Computed values

A neutral Ag interstitial in Mg2AgInS4 in Cm (32-atom cell, from the pure elements) was studied in DFT-r2SCAN, where its formation energy equals 2.00 eV.

Neutral V_O (next to 3 Mg and 3 Ni) in Mg2NiO3 in P-3m1, No. 164 (54-atom cell, μ_i = μ_i(pure element)) was studied in DFT-PBEsol, where its formation energy equals 4.19 eV.

Within DFT-r2SCAN, neutral V_Ti in zinc orthotitanate in Fd-3m, No. 227 (28-atom cell, μ_i = μ_i(pure element)) is found to have a formation energy of 14.47 eV.

Within DFT-PBEsol, neutral Zn_La in AgGe3La2Zn4 in P-4m2, No. 115 (30-atom cell, μ_i = μ_i(pure element)) is found to have a formation energy of 3.50 eV.

Within DFT (LDA), neutral V_Mo in A15 GeMo3 in Pm-3n, No. 223 (Ge-rich environment, 32 atoms per supercell) (remark: doubtful: it includes the strain energy of another functional's geometry) is found to have a formation energy of 1.93 eV.

Within DFT (LDA), neutral V_Si (next to 5 Si, 3 Ti and 2 W) in Si8Ti3W in C222, No. 21 (24-atom cell, μ_i = μ_i(pure element)) (remark: doubtful: it includes the strain energy of another functional's geometry) is found to have a formation energy of 2.51 eV.

Within DFT-r2SCAN, neutral V_Ga (6-fold site) in Ga9SrZn3 in P-1, No. 2 (26-atom cell, μ_i = μ_i(pure element)) is found to have a formation energy of 0.14 eV.

Neutral v_C (next to 6 Mo) in C2Ga2Mo3V in P3m1, No. 156 (32-atom cell, μ_i = μ_i(pure element)) was studied in DFT-HSE06 (remark: doubtful: it includes the strain energy of another functional's geometry), where its formation energy equals -0.11 eV.

Neutral V_Ir (next to 12 Ir) in Ir3Rh in P4/mmm, No. 123 (Ir-rich environment, 32 atoms per supercell) was studied in DFT-r2SCAN, where its formation energy equals 1.69 eV.

Within LAK, neutral V_Ru in Ba2H6Ru in Fm-3m, No. 225 (36-atom cell, μ_i = μ_i(pure element)) (remark: doubtful: it includes the strain energy of another functional's geometry) is found to have a formation energy of 6.19 eV.

Within DFT-HSE06, a neutral C vacancy (site 4 of 4) in Hf5Ti2C7 in C2/m (42-atom cell, from the pure elements) (remark: doubtful: it includes the strain energy of another functional's geometry) is found to have a formation energy of 0.56 eV.

Within PET-OMat-S (machine-learned potential), neutral V_Ga (5-fold site) in Ga3La2Pd4Si in C222, No. 21 (30-atom cell, μ_i = μ_i(pure element)) is found to have a formation energy of 1.77 eV.

Neutral V_Zn in Al2Te6Zn3 in R3, No. 146 (33-atom cell, μ_i = μ_i(pure element)) was studied in DFT-PBEsol, where its formation energy equals 1.54 eV.

Neutral V_Rh (4-fold site) in MgRh6Si4 in P-6m2, No. 187 (33-atom cell, μ_i = μ_i(pure element)) was studied in DFT-PBEsol, where its formation energy equals 1.90 eV.

Within r2SCAN-L, neutral Li_i in Hf2S2SeTe in P1, No. 1 (24-atom cell, μ_i = μ_i(pure element)) (remark: doubtful: it includes the strain energy of another functional's geometry) is found to have a formation energy of -1.36 eV.

Neutral Br_i in Bi2BrO4Yb in P4/mmm, No. 123 (32-atom cell, μ_i = μ_i(pure element)) was studied in DFT-r2SCAN (remark: doubtful: the result may have an error that comes from the set-up or the analysis), where its formation energy equals 2.70 eV.

Neutral O_i in AsLa2Se in R-3m, No. 166 (28-atom cell, μ_i = μ_i(pure element)) was studied in MACE-MPA-0 (machine-learned potential), where its formation energy equals -3.99 eV.

Within r2SCAN+D3(BJ), neutral V_Al (8-fold site) in Al3Cu2Ir2Ru3 in P-1, No. 2 (30-atom cell, μ_i = μ_i(pure element)) (remark: doubtful: it includes the strain energy of another functional's geometry) is found to have a formation energy of 4.69 eV.

A neutral Sn-on-Ca antisite (8-fold site) in Ca2SnS4 in Ama2 (28-atom cell, from the pure elements) was studied in DFT-PBEsol, where its formation energy equals 3.63 eV.

Within WC, a neutral Sn interstitial in Pb4Sn2S3Te3 in P3m1 (48-atom cell, from the pure elements) (remark: doubtful: it includes the strain energy of another functional's geometry) is found to have a formation energy of 1.74 eV.

Neutral antisite vanadium on the Li sublattice in LiN2V in I-42d, No. 122 (40-atom cell, μ_i = μ_i(pure element)) was studied in DFT-HSE06 (remark: doubtful: it includes the strain energy of another functional's geometry), where its formation energy equals 0.08 eV.

Within DFT-r2SCAN, a neutral Ir-on-Ni antisite in MgIr4NiGa2 in P4/mmm (32-atom cell, from the pure elements) is found to have a formation energy of 1.41 eV.

Within rev-vdW-DF2, a neutral Hf vacancy in Hf2NbTe2 in I4/mmm (25-atom cell, from the pure elements) is found to have a formation energy of 2.95 eV.

Within DFT-HSE06, neutral V_F (site 2 of 3) in AgF5Fr in C2/m, No. 12 (28-atom cell, μ_i = μ_i(pure element)) (remark: doubtful: it includes the strain energy of another functional's geometry) is found to have a formation energy of 0.99 eV.

Neutral Pb_i in Pb3SeZr5 in P63/mcm, No. 193 (36-atom cell, μ_i = μ_i(pure element)) was studied in DFT-r2SCAN, where its formation energy equals 6.11 eV.

Within DFT-HSE06, neutral Si_i in GeRh2SiSr2 in P4mm, No. 99 (24-atom cell, μ_i = μ_i(pure element)) (remark: doubtful: it includes the strain energy of another functional's geometry) is found to have a formation energy of -0.07 eV.

Within DFT-PBEsol, neutral V_K in Bi2KMg2Na in P4mm, No. 99 (24-atom cell, μ_i = μ_i(pure element)) is found to have a formation energy of 1.75 eV.

A neutral Sb-on-Ni antisite in NiSbAs in Pmn21 (24-atom cell, from the pure elements) was studied in DFT-HSE06 (remark: doubtful: it includes the strain energy of another functional's geometry), where its formation energy equals 2.27 eV.

Within r2SCAN+D3(BJ)-ATM, neutral v_Ta (site 2 of 2) in N6NbTa2V3 in P-6, No. 174 (36-atom cell, μ_i = μ_i(pure element)) is found to have a formation energy of 4.99 eV.

Within DFT-PBEsol, neutral V_Fe in Ba3Fe2NbO9 in P-3m1, No. 164 (30-atom cell, μ_i = μ_i(pure element)) is found to have a formation energy of 3.78 eV.

Neutral V_Ag (site 1 of 3) in AgCu2 in Cm, No. 8 (Cu-rich environment, 36 atoms per supercell) was studied in DFT-r2SCAN, where its formation energy equals 1.06 eV.

Within DFT (LDA), a neutral Mn-on-Te antisite in MnTe2 in Cmcm (24-atom cell, Te-rich) (remark: doubtful: it includes the strain energy of another functional's geometry) is found to have a formation energy of 1.46 eV.